First-principles data

Q: What does HISS give for a substitutional Ag impurity at the Au site in TiAu2Al [Fm-3m] (1/16 substitution)?
A: The density of states within about 0.4 eV of the Fermi energy is 0.320 states/eV per atom.

Q: What does r²SCAN+SOC give for a substitutional Cd impurity at the Au site (next to 9 Au and 3 Cu) in Au3Cu2 [R-3m] (1/21 substitution)?
A: The density of states within about 0.4 eV of the Fermi energy is 0.302 states/eV per atom.